When the reaction O-Zr(NMe2)3* + NH2 → O-Zr(NMe2)2(NMeCH2)* + NH3 (hydrogen abstraction by a radical; following O-H* + Zr(NMe2)4 → O-Zr(NMe2)3* + HNMe2; the grafted Zr is bonded to one O and one OH of the surface) on α-cristobalite SiO2(101) with 4.9 single silanols per nm² (1.63 nm² cell) is calculated with transition-state theory on HSE06-D3(BJ)//r²SCAN+rVV10 (remark: not checked against measurements; a lower path may exist; depends on whether the radical takes a hydrogen bond; the starting surface has a lower form), the log10 of the rate of crossing the barrier in s⁻¹ (from the gas at 1 Torr, per free site, 100 °C) is 3.8, the log10 of the rate of crossing the barrier in s⁻¹ (from the gas at 1 Torr, per free site, 200 °C) is 3.8, the log10 of the rate of crossing the barrier in s⁻¹ (from the gas at 1 Torr, per free site, 300 °C) is 3.8 and the log10 of the rate of crossing the barrier in s⁻¹ (from the gas at 1 Torr, per free site, 400 °C) is 3.8.